Task: estimate the PET-OMat-S (machine-learned potential) result for Ni3Cu3Sn2 (R3m).
Answer: volume 13.6 Å³ per atom

Q: What does MACE-MPA-0 (machine-learned potential) give for lead ferrotantalate (P4/mmm) (-2% biaxial strain in the (100) plane)?
A: The volume is 13.0 Å³ per atom.

Task: estimate the DFT (PBEsol) result for YIn2N3 (P-3m1).
Answer: volume 13.1 Å³ per atom

Task: estimate the PET-OMat-S (machine-learned potential) result for Ag5NiSn2 (Pm) (+1.2% biaxial strain in the (100) plane).
Answer: volume 18.6 Å³ per atom